Calculations on the reaction Ru(CH2CHCHCH2)(PhEt)* → Ru(CH2CHCHCH)(PhEt)* + H* on Ru(10-15) precovered with 5.9 O per nm² (1.69 nm² cell, PhEt: ethylbenzene) with RPBE//rev-vdW-DF2 (remark: the layer rearranges into a higher form than its reference, and a lower one may exist; the search may have missed a lower arrangement of the layer) yield an activation energy (Ea) relative to the adsorbed reactant state of 0.88 eV and a transition-state energy relative to the gas-phase reactant of 0.84 eV.
Calculations on the reaction SiH2Cl2* → SiHCl2* + H* on Co/Si-terminated CoSi(100) precovered with 1.9 (Cp) per nm² (surface cell area 1.56 nm²) with RPBE//rev-vdW-DF2 yield an activation energy (Ea) relative to the adsorbed reactant state of 0.27 eV, a reverse Ea relative to isolated adsorbed products of 0.20 eV and a transition-state energy relative to the gas-phase reactant of -0.48 eV.